Simulation summary

| Crystal | Method | Remark | Result |
|---|---|---|---|
| gas-phase dissociative ionization e⁻ + Mn(EtCp) → Mn + EtCp⁺ + 2 e⁻ | r²SCAN-D4//ωB97X-D3(BJ) | not checked against measurements; a ground state's spin is unsure | thermochemical threshold Eth(0 K) 10.52 eV |
| hydrogen transfer from adsorbed Ta(NH2)Cl5 to the N-terminated ε-TaN(10-11) surface to form adsorbed Ta(NH)Cl5 | r²SCAN+rVV10//rev-vdW-DF2 | this method puts whole depositions too far uphill | reaction energy for separately adsorbed reactants and products -2.05 eV |